Simulation summary

Compound, Space group, Theory, Result
RbK2Mg2F7, "I4/mmm, tetragonal", DFT-r2SCAN, average Bader volume of Rb 20.6 Å³; average Bader volume of K 18.8 Å³; average Bader volume of Mg 4.5 Å³; average Bader volume of F 14.7 Å³
CrB-type MnB, -, DFT-r2SCAN, average Bader volume of Mn 8.9 Å³; average Bader volume of B 7.8 Å³
η-carbide W3Mn3C, -, DFT-r2SCAN, average Bader volume of W 15.2 Å³; average Bader volume of Mn 11.4 Å³; average Bader volume of C 9.3 Å³
Ce2NpN4, "Pbam, orthorhombic", DFT-r2SCAN, average Bader volume of Ce 17.7 Å³; average Bader volume of Np 15.6 Å³; average Bader volume of N 14.0 Å³
Ca5Mn3Cl16, "Cm, monoclinic", r²SCAN+U+rVV10, average Bader volume of Ca 13.0 Å³; average Bader volume of Mn 11.5 Å³; average Bader volume of Cl 32.8 Å³
La6Al2SiSe14, P3, r²SCAN+rVV10, average Bader volume of La 21.6 Å³; average Bader volume of Al 5.9 Å³; average Bader volume of Si 7.9 Å³; average Bader volume of Se 32.4 Å³
InGaSn2S5, "Cmc2_1, orthorhombic", r²SCAN+rVV10, average Bader volume of In 15.1 Å³; average Bader volume of Ga 12.1 Å³; average Bader volume of Sn 23.2 Å³; average Bader volume of S 26.4 Å³
ZrTiTaNb, "F-43m, cubic", DFT-r2SCAN, average Bader volume of Zr 16.9 Å³; average Bader volume of Ti 13.2 Å³; average Bader volume of Ta 24.7 Å³; average Bader volume of Nb 21.7 Å³